{"formula": "gas-phase oxidative addition Rh(C2H4)Cp + SiH2Cl2 → Rh(SiH2Cl)(C2H4)CpCl", "xc": "ωB97X-D3(BJ)", "ΔS of reaction at 1 bar and 298 K [J/(mol K)]": -178.4, "reaction zero-point energy change ΔE_ZPE [kJ mol⁻¹]": 9.9}
{"formula": "gas-phase abstraction Mo(N(CH3)2)4 + OH → Mo(CH3NCH2)(N(CH3)2)3 + H2O", "xc": "ωB97X-D3(BJ)", "ΔS of reaction at 1 bar and 298 K [J/(mol K)]": 13.0, "reaction zero-point energy change ΔE_ZPE [kJ mol⁻¹]": 4.5}
{"formula": "gas-phase reaction MoOF4 + Si(NH2)(OSiH3)3 → Mo(OSi(OSiH3)3)(NH2)F4", "case": "second reactant: a molecular model of an amino group on oxide; surface modeled: silicon oxynitride", "xc": "ωB97X-D3(BJ)", "ΔS of reaction at 1 bar and 298 K [J/(mol K)]": -202.4, "reaction zero-point energy change ΔE_ZPE [kJ mol⁻¹]": 8.6}
{"formula": "the gas-phase oxidative addition CoCp(CO) + HI → CoHCpI(CO)", "xc": "ωB97X-D3(BJ)", "ΔS of reaction at 1 bar and 298 K [J/(mol K)]": -164.1, "reaction zero-point energy change ΔE_ZPE [kJ mol⁻¹]": 15.5}
{"formula": "gas-phase protolysis Co(tmeda)Cl2 + HI → Co(tmeda)ClI + HCl", "case": "tmeda: tetramethylethylenediamine", "xc": "ωB97X-D3(BJ)", "ΔS of reaction at 1 bar and 298 K [J/(mol K)]": -0.5, "reaction zero-point energy change ΔE_ZPE [kJ mol⁻¹]": 2.7}
{"formula": "gas-phase reaction WF6 + cyclo[OSiH2OSiH2] → W(OSiH2OSiH2F)F5", "case": "second reactant: a molecular model of a siloxane ring of two Si; surface modeled: silica", "xc": "ωB97X-D3(BJ)", "ΔS of reaction at 1 bar and 298 K [J/(mol K)]": -107.7, "reaction zero-point energy change ΔE_ZPE [kJ mol⁻¹]": 3.6}
{"formula": "gas-phase ligand-exchange reaction MoCl5 + SiH2I2 → MoCl4I + SiH2ClI", "xc": "ωB97X-D3(BJ)", "ΔS of reaction at 1 bar and 298 K [J/(mol K)]": 5.7, "reaction zero-point energy change ΔE_ZPE [kJ mol⁻¹]": 0.1}
{"formula": "gas-phase ligand-exchange reaction SiHCl3 + TiCl4 → SiCl4 + TiHCl3", "xc": "ωB97X-D3(BJ)", "ΔS of reaction at 1 bar and 298 K [J/(mol K)]": 1.7, "reaction zero-point energy change ΔE_ZPE [kJ mol⁻¹]": -5.3}
{"formula": "the gas-phase protolysis CuCl + HCOOH → Cu(HCOO) + HCl", "xc": "ωB97X-D3(BJ)", "ΔS of reaction at 1 bar and 298 K [J/(mol K)]": -11.6, "reaction zero-point energy change ΔE_ZPE [kJ mol⁻¹]": -12.9}
{"formula": "SiHCl3 + (CH3)2NNH2 → SiHCl2NHN(CH3)2 + HCl (gas-phase protonolysis)", "xc": "ωB97X-D3(BJ)", "ΔS of reaction at 1 bar and 298 K [J/(mol K)]": -19.5, "reaction zero-point energy change ΔE_ZPE [kJ mol⁻¹]": -12.6}
{"formula": "gas-phase reaction RuO4 + SiCl(OSiH3)3 → RuO3(OSi(OSiH3)3)Cl", "case": "second reactant: a molecular model of a chloride; surface modeled: silica", "xc": "ωB97X-D3(BJ)", "remark": "a species has a lower, rearranged form", "ΔS of reaction at 1 bar and 298 K [J/(mol K)]": -165.5, "reaction zero-point energy change ΔE_ZPE [kJ mol⁻¹]": 2.7}
{"formula": "gas-phase reaction Hf(N(CH3)2)4 + SiH(NH2)3 → HfH(N(CH3)2)3 + Si(NH2)3(N(CH3)2)", "case": "second reactant: a molecular model of a hydride on nitride; surface modeled: silicon nitride", "xc": "ωB97X-D3(BJ)", "ΔS of reaction at 1 bar and 298 K [J/(mol K)]": -16.6, "reaction zero-point energy change ΔE_ZPE [kJ mol⁻¹]": 2.4}
{"formula": "the gas-phase ligand exchange TiBr4 + AlH(CH3)2 → TiHBr3 + Al(CH3)2Br", "xc": "ωB97X-D3(BJ)", "ΔS of reaction at 1 bar and 298 K [J/(mol K)]": 20.1, "reaction zero-point energy change ΔE_ZPE [kJ mol⁻¹]": 1.3}
{"formula": "gas-phase reaction CH3CH2OH + Si(NH2)(OSiH3)3 → NH3 + Si(OSiH3)3(OCH2CH3)", "case": "second reactant: a molecular model of an amino group on oxide; surface modeled: silicon oxynitride", "xc": "ωB97X-D3(BJ)", "ΔS of reaction at 1 bar and 298 K [J/(mol K)]": -33.5, "reaction zero-point energy change ΔE_ZPE [kJ mol⁻¹]": -0.5}
{"formula": "gas-phase ligand-exchange reaction SiH(CH3)3 + Zn(C2H5)2 → SiH(CH2CH3)(CH3)2 + Zn(C2H5)(CH3)", "xc": "ωB97X-D3(BJ)", "ΔS of reaction at 1 bar and 298 K [J/(mol K)]": 17.3, "reaction zero-point energy change ΔE_ZPE [kJ mol⁻¹]": -0.6}
{"formula": "gas-phase reaction Mo(N(CH3)2)4 + cyclo[CH2SiH2CH2SiH2] → Mo(CH2SiH2CH2SiH2N(CH3)2)(N(CH3)2)3", "case": "second reactant: a molecular model of a carbosilane ring of two Si; surface modeled: a low-k organosilicate", "xc": "ωB97X-D3(BJ)", "ΔS of reaction at 1 bar and 298 K [J/(mol K)]": -152.6, "reaction zero-point energy change ΔE_ZPE [kJ mol⁻¹]": 6.5}
{"formula": "the gas-phase oxygen transfer RhCl3 + N2O → RhOCl3 + N2", "xc": "ωB97X-D3(BJ)", "remark": "a ground state's spin is unsure", "ΔS of reaction at 1 bar and 298 K [J/(mol K)]": -10.6, "reaction zero-point energy change ΔE_ZPE [kJ mol⁻¹]": -6.1}
{"formula": "MoOF4 + N2H4 → MoO(NH2NH)F3 + HF (gas-phase protonolysis)", "xc": "ωB97X-D3(BJ)", "ΔS of reaction at 1 bar and 298 K [J/(mol K)]": -23.6, "reaction zero-point energy change ΔE_ZPE [kJ mol⁻¹]": -4.9}
{"formula": "the gas-phase oxygen transfer Ni(PF3)3 + N2O → NiO(PF3)3 + N2", "xc": "ωB97X-D3(BJ) (ωB97X-V for some structures)", "remark": "a species has a lower, rearranged form; a species is a high-lying triplet, not what would really form", "ΔS of reaction at 1 bar and 298 K [J/(mol K)]": 21.4, "reaction zero-point energy change ΔE_ZPE [kJ mol⁻¹]": -9.7}
{"formula": "gas-phase ligand-exchange reaction MoO2I2 + AlH(CH3)2 → MoH(O)2I + Al(CH3)2I", "xc": "ωB97X-D3(BJ)", "ΔS of reaction at 1 bar and 298 K [J/(mol K)]": 11.1, "reaction zero-point energy change ΔE_ZPE [kJ mol⁻¹]": 3.0}
{"formula": "the gas-phase abstraction HfCl4 + H → HfCl3 + HCl", "xc": "ωB97X-D3(BJ)", "ΔS of reaction at 1 bar and 298 K [J/(mol K)]": 51.5, "reaction zero-point energy change ΔE_ZPE [kJ mol⁻¹]": 13.5}
{"formula": "gas-phase reaction WCl5 + Si(OH)(OSiH3)3 → W(OH)Cl4 + SiCl(OSiH3)3", "case": "second reactant: a molecular model of a lone silanol; surface modeled: silica", "xc": "ωB97X-D3(BJ)", "ΔS of reaction at 1 bar and 298 K [J/(mol K)]": 16.5, "reaction zero-point energy change ΔE_ZPE [kJ mol⁻¹]": -1.2}
{"formula": "gas-phase abstraction Ru(EtCp)(dmpd) + H → Ru(CH3C(CH2)CHC(CH2)CH2)(EtCp) + H2", "case": "dmpd: 2,4-dimethylpentadienyl", "xc": "ωB97X-D3(BJ)", "ΔS of reaction at 1 bar and 298 K [J/(mol K)]": 25.7, "reaction zero-point energy change ΔE_ZPE [kJ mol⁻¹]": -10.1}
{"formula": "gas-phase ligand exchange SiH3N(CH3)2 + Al(C2H5)3 → SiH3CH2CH3 + Al(N(CH3)2)(C2H5)2", "xc": "ωB97X-D3(BJ)", "ΔS of reaction at 1 bar and 298 K [J/(mol K)]": -3.8, "reaction zero-point energy change ΔE_ZPE [kJ mol⁻¹]": 4.0}